First-principles data

| Formula | System | Method | Remark | Binding energy of the Cu 2p3/2 photoemission line (zero at the Fermi level, calibrated using one measured line) [eV] | ΔBE(Cu 2p3/2) vs. the substrate peak [eV] | Cu 2p3/2 initial-state shift vs. the substrate line [eV] | Final-state (screening) contribution to the Cu 2p3/2 binding energy shift from the substrate line [eV] |
|---|---|---|---|---|---|---|---|
| adsorbate-free Cu(111) | surface Cu atom (bonded to 9 Cu, and to Si of the adsorbate; level with the adsorbate-free surface's top heavy atom; Cu-Cu 2.49 to 2.59 Å, Cu-adsorbate Si 2.28 Å) beside the adsorbed product of the step SiH2Cl2 → SiH2Cl* + Cl*, adsorbed at a surface density of 1.14 × 10¹⁴ per cm² | r2SCAN ΔSCF on r2SCAN+rVV10 geometries | its lab check passed, but had no case like this; the product may have lower forms | 933.11 | 0.31 | 0.48 | -0.17 |